amorphous Ta75Ba13Ge12 oxide by r2SCAN with HSE06's shift (remark: a learned potential made the glass) → calculated Tauc band gap 4.734 eV, n(633 nm) 1.999
non-crystalline Hf$_{0.66}$Ti$_{0.28}$Nb$_{0.06}$O$_{2.03}$ by r2SCAN with HSE06's shift (remark: a learned potential made the glass) → calculated Tauc band gap 4.383 eV, n(633 nm) 2.189
non-crystalline Ge$_{0.19}$As$_{0.39}$S$_{0.42}$ by r2SCAN with HSE06's shift (remark: a learned potential made the glass; this method failed a lab check: Tauc gap, between like materials) → calculated Tauc band gap 1.447 eV
non-crystalline In$_{0.11}$Sb$_{0.34}$Te$_{0.55}$ by r2SCAN with HSE06's shift (remark: a learned potential made the glass; this method failed a lab check: Tauc gap, between like materials) → calculated Tauc band gap 0.674 eV
amorphous SiO2-Al2O3-B2O3-TiO2 (15.5 mol% Al2O3, 14.9 mol% TiO2 and 8.7 mol% B2O3, balance SiO2) by r2SCAN with HSE06's shift (remark: a learned potential made the glass) → calculated Tauc band gap 4.683 eV, n(633 nm) 1.594
non-crystalline Ge$_{0.5}$Sb$_{0.19}$S$_{0.31}$ by r2SCAN with HSE06's shift (remark: a learned potential made the glass; this method failed a lab check: Tauc gap, between like materials) → calculated Tauc band gap 0.348 eV
non-crystalline Hf$_{0.56}$Zr$_{0.2}$La$_{0.19}$Y$_{0.05}$O$_{1.88}$ by r2SCAN with HSE06's shift (remark: a learned potential made the glass) → calculated Tauc band gap 5.177 eV, n(633 nm) 2.108
non-crystalline Ge$_{0.22}$As$_{0.32}$Te$_{0.16}$Se$_{0.3}$ by r2SCAN with HSE06's shift (remark: a learned potential made the glass; this method failed a lab check: Tauc gap, between like materials) → calculated Tauc band gap 1.102 eV